Calculations on W2Si (010) [#70] (4.2 Å slab) with DFT (PBEsol) yield a surface energy of 2.69 J/m2.
Calculations on a two-dimensional (2D) nanosheet of HfSeTe with TASK yield an ionization energy of 5.03 eV.
With hybrid DFT (HSE06), we obtain for Y2Ta2C3 (001) [#12] (16.3 Å slab) a work function of 3.88 eV.
Calculations on RbKPtTe2 (100) [#44] (8.0 Å slab) with SevenNet-l3i5+D3(BJ) (machine-learned potential) yield a surface energy of 0.71 J/m2.
Calculations on Ta2RuCo3 [P63/mmc] with optPBE-vdW yield a density of states within about 0.4 eV of the Fermi level of 1.207 states/eV per atom, a spin polarisation near the Fermi level of -4.09 % and a largest spin moment on one atom of 0.255 μB.
With hybrid DFT (HSE06), we obtain for a neutral B vacancy (site 2 of 3) in ScAl2B3N6 [Cm] (36-atom cell) a calculated gap between filled and empty levels of 2.174 eV, a net spin moment of the cell of 1 μB and a largest spin moment on one atom of 0.426 μB.
Calculations on a neutral Fe-site vacancy in lanthanum iron oxide (LaFeO3) [#74] (40-atom simulation cell) with DFT (r2SCAN) yield a mean outward shift of the defect site's first shell of neighbours of 0.180 Å and a largest shift of a host atom of 0.209 Å.
With MACE-MPA-0 (machine-learned potential), we obtain for a neutral Zr-on-Zn antisite in ZrCo2Zn [P4/mmm] (32-atom cell, from the pure elements) a formation energy of -0.13 eV.
With PET-OMat-S (machine-learned potential), we obtain for Ag8Sn (001) [#139] (8.1 Å slab) a surface energy of 0.76 J/m2.
With GFN1-xTB (tight binding), we obtain for wurtzite indium monoarsenide [#186] a shear modulus (Hill average) of 13.61 GPa, a Young's modulus (Hill average) of 37.62 GPa, an elastic constant C11 of 71.43 GPa, an elastic constant C12 of 46.82 GPa, an elastic constant C13 of 38.01 GPa and an elastic constant C33 of 91.03 GPa. Experiment gives InAs (F-43m) a shear modulus of 30.5 GPa (isotropic average) and a Young's modulus of 74 GPa.
With DFT (PBEsol), we obtain for substitutional Sb on the Sn site in Ag6InSn [#187] (1 out of 6) a substitution energy of 0.33 eV.
With optB88-vdW, we obtain for V2Ru4GaSi [#131] a density of states within about 0.4 eV of the Fermi level of 0.726 states/eV per atom, a spin polarisation near the Fermi level of 5.41 % and a largest spin moment on one atom of 0.143 μB.
With hybrid DFT (HSE06), we obtain for CoIn2 (101) [#140] (6.3 Å slab) (remark: doubtful: it includes the strain energy of another functional's geometry) a surface energy of 0.20 J/m2.
With hybrid DFT (HSE06), we obtain for a neutral Sb-site vacancy (site 6 of 6) in In6AlPSb6 [#1] (pure-element reservoirs, 28-atom supercell) (remark: doubtful: it includes the strain energy of another functional's geometry) a formation energy of 2.87 eV.
Calculations on RbBeI3 [#12] with r²SCAN+SOC (remark: doubtful: it includes the strain energy of another functional's geometry) yield a formation energy of -1.24 eV/atom.
Calculations on a two-dimensional (2D) nanosheet of SnInS2Br [#11] (N = 2 layers) with hybrid DFT (HSE06) yield a calculated band gap of 2.26 eV.
Calculations on As substituting for Pt in PtIn2 [Fm-3m] (1 in 8) with PET-OMAD-S (machine-learned potential) yield a substitution energy of 1.04 eV.
With DFT (PBEsol), we obtain for Zn substituting for Na in NaBeAs [P63/mmc] (1 in 8) a calculated gap between filled and empty levels of 0.000 eV.
With hybrid DFT (HSE06), we obtain for Zr2TiGa2 [P4/mbm] a density of states within about 0.2 eV of the Fermi level of 0.332 states/eV per atom, a spin polarisation near the Fermi level of 20.30 % and a largest spin moment on one atom of 1.306 μB.
Calculations on a slab model of the (11-20) surface of PdNi (~8 Å thick, outermost Pd replaced by Pt) with hybrid DFT (HSE06) yield a density of states within about 0.2 eV of the Fermi level of 0.214 states/eV per atom, a spin polarisation near the Fermi level of -12.34 % and a largest spin moment on one atom of 1.299 μB.
With rev-vdW-DF2, we obtain for substitutional Sn on the Ta site (site 2 of 2) in 6R-tantalum disulphide (1 out of 8) (remark: doubtful: it includes the strain energy of another functional's geometry) a substitution energy of 4.08 eV.
With PET-OMat-S (machine-learned potential), we obtain for a neutral Yb-site vacancy in YbCu4In [#216] (pure-element reservoirs, 24-atom supercell) a formation energy of 2.51 eV.
Calculations on substitutional Te on the Al site in magnesium aluminium oxide (MgAl2O4) [#63] (1 out of 12) with MS2 yield a calculated gap between filled and empty levels of 0.982 eV.
Calculations on AgCd2GaO4 [#121] with DFT (r2SCAN) yield a density of states within about 0.2 eV of the Fermi level of 0.169 states/eV per atom.